Simulation summary

## amorphous SiO2 with 4.1 OH per nm², MoCl5 adsorbed on a full inhibitor layer of butyl(dimethylamino)dimethylsilane (bound by SiMe2(nBu)(NMe2) + H* → SiC6H15* + C2H7N; 2.1 per nm²), 1.45 nm² cell
rev-vdW-DF2//r2SCAN+rVV10 results
remark: not checked against measurements; one patch of a glass that a learned potential made; the slab has a lower form
adsorption energy for molecular (undissociated) adsorption, negative if favorable: -0.61 eV

## clean (110) facet of W, MoOF4 adsorbed on a full inhibitor layer of aniline (bound by aniline → C6H6N* + ½ H2; 2.0 per nm²), less one molecule per cell,, 1.48 nm² surface unit cell
optB88-vdW//r2SCAN+rVV10 results
remark: not checked against measurements
adsorption energy for molecular (undissociated) adsorption, negative if favorable: -4.22 eV

## clean TiN(100), bis(ethylcyclopentadienyl)ruthenium adsorbed on a full inhibitor layer of butanethiol (bound by BuSH → C4H9S* + ½ H2; 5.6 per nm²), 1.78 nm² surface unit cell
rev-vdW-DF2//r2SCAN+rVV10 results
remark: not checked against measurements; its electronic state is in doubt; the reference layer relaxed to a lower form
adsorption energy for molecular (undissociated) adsorption, negative if favorable: -0.41 eV

## a-Al₂O₃ slab with 7.2 surface OH per nm², tetraisopropoxohafnium adsorbed, 2.22 nm² surface unit cell
ωB97M-V//r2SCAN+rVV10 results
remark: not checked against measurements; includes a surface proton's move; one patch of a glass that a learned potential made; the slab has a lower form
adsorption energy for molecular (undissociated) adsorption, negative if favorable: -2.98 eV